Computed values

Crystal; Symmetry; Case; Method; Remark; Formation energy [eV]
ordered InAs0.5Sb0.5; P1; point defect V_Sb^0 (site 1 of 2), relative to the pure elements, supercell of 32 atoms; DFT-r2SCAN; -; 2.56
Cu3Ag4; R-3m; point defect V_Cu^0 (next to 3 Ag and 9 Cu), 28-atom simulation cell, Cu-rich chemical potentials; PET-OMAD-S (machine-learned potential); -; 1.03
Ge4SeTe3; Cm; neutral Se vacancy, 32-atom cell, from the pure elements; DFT (LDA); doubtful: it includes the strain energy of another functional's geometry; 2.45
aluminum telluride (Al2Te3); I41md; point defect V_Te^0 (3-fold site), 40-atom simulation cell, Te-rich chemical potentials; r2SCAN+D3(BJ); doubtful: it includes the strain energy of another functional's geometry; 3.05
SnGaBiTe; R3m; point defect V_Bi^0, relative to the pure elements, supercell of 28 atoms; r2SCAN+D3(BJ); -; 0.90
Bi2Sn2Ca; Cmcm; point defect V_Sn^0 (site 1 of 2), relative to the pure elements, supercell of 30 atoms; DFT-PBEsol; -; 0.61
La14YAl; P4/mmm; neutral La vacancy (site 4 of 5), 32-atom cell, from the pure elements; r2SCAN+rVV10; doubtful: it includes the strain energy of another functional's geometry; 1.62
ScLaC; Pmmn; point defect V_C^0, relative to the pure elements, supercell of 36 atoms; DFT-PBEsol; -; 1.13